With HISS+SOC, we obtain for the (010) surface of CsClF2 (space group C2/m) (12.1 Å film) a calculated band-gap energy of 6.24 eV.
With PBEsol, we obtain for Cu<sub>Co</sub> in hexagonal Co<sub>3</sub>Rh<sub>3</sub>Mo<sub>2</sub> (space group No. 187) (site fraction 1/9) a N(E) within ~0.4 eV of E<sub>F</sub> of 0.856 states/eV per atom, a spin polarization P close to the Fermi level of -2.13 %, a net spin magnetization integrated over the cell of 3.374 Bohr magnetons and a largest on-site spin moment of 0.565 Bohr magnetons.
Calculations on a thin film exposing the (11-20) face of Ga<sub>2</sub>Pd<sub>2</sub>LaBa (film thickness ~9 Å) with PBEsol yield a workfunction of 3.04 eV.
With PBEsol, we obtain for a monoclinic HgSbTeI(010) slab (space group No. 8) (t<sub>film</sub> = 4.2 Å) a surface energy per unit area of 0.22 J/m^2.